Simulation summary

| crystal | space group | case | theory | remark | result | measured |
|---|---|---|---|---|---|---|
| CsHSe | - | thin (100)-oriented layer, about 10 Å thick (on the ordered crystal's own axes), with Tl for the outermost Cs | TASK | - | computed band gap 3.50 eV | - |
| titanium chromium silicide TiCr5Si2 | P-4m2 | - | r²SCAN | - | formation enthalpy -0.20 eV/atom | - |
| 2H-WS2 | P6_3/mmc | Se at the S position, 1 in 16 | MACE-MPA-0 (machine-learned potential) | doubtful: it includes the strain energy of another functional's geometry | substitution energy E_sub 0.48 eV | - |
| ordered CdPb2Sn3Te5Se0.5S0.5 | P1 | - | SG4 | doubtful: it includes the strain energy of another functional's geometry | CdPb2Sn3Te5Se–CdPb2Sn3Te5S mixing energy (Cm endmembers as reference) 0.130 meV atom⁻¹ | - |
| hafnium zirconium tantalum selenide HfZr2TaSe8 | C2/m | Sb at the Se position (site 4 of 4), 1 in 16 | HSE06+D3(BJ) | doubtful: it includes the strain energy of another functional's geometry | substitution energy E_sub 2.55 eV | - |
| CuAl2-type FeGe2 | - | - | r2SCAN+rVV10 | - | mean density of states in a window of roughly ±0.4 eV centred on E_F 0.401 states/eV per atom; spin polarization near E_F -5.84 %; max. atomic spin moment m_s 2.006 μ_B | ordered moment 1 μB (for Fe, 4.2 K, approximate) |
| intermetallic NiSnBi | - | thin (11-20)-oriented layer, about 8 Å thick (on the ordered crystal's own axes), with Pb for the outermost Sn | HISS | doubtful | mean density of states in a window of roughly ±0.2 eV centred on E_F 0.362 states/eV per atom | - |
| barium aluminum niobium oxide BaAlNbO5 | C2/c | - | GGA-PBEsol | - | atomic volume 14.0 A^3/atom | - |